With r2SCAN+U, we obtain for a monoclinic MgMnMo2O8(10-1) slab [C2/m] a surface formation energy of 0.44 J/m2. With r²SCAN, we obtain for AgFeO2 [Pna21] a bulk modulus B of 100 GPa. Calculations on orthorhombic HgZn2S3 [Cmc21] with HSE06+D3 yield a cell volume per atom of 20.9 Å^3/atom. With r²SCAN, we obtain for orthorhombic CoNb8O9 [Pmmm] a mass per unit volume of 7.12 g/cc, a cohesive energy per atom of 6.64 eV per atom and a density of states at the Fermi level of 0.327 per eV per atom. With G₀W₀@r2SCAN (with r2SCAN's spin-orbit coupling added), we obtain for rhombohedral CsGeBr3 [R3m] a calculated minimum direct band gap (G0W0+SOC) of 1.94 eV and a calculated energy of the minimum direct gap above Eg in G₀W₀ with SO coupling of 0.00 eV. With HSE06, we obtain for orthorhombic K2GeSi10 [Ama2] a ΔEf of 0.03 eV per atom. Calculations on Co2NiSn3 [Cmmm] with r²SCAN yield a magnetic moment of 0.00 Bohr magnetons per atom. With HSE06, we obtain for monoclinic ordered Mg0.4Cd0.2Zn0.4S [P21] a calculated band gap Eg of 3.56 eV.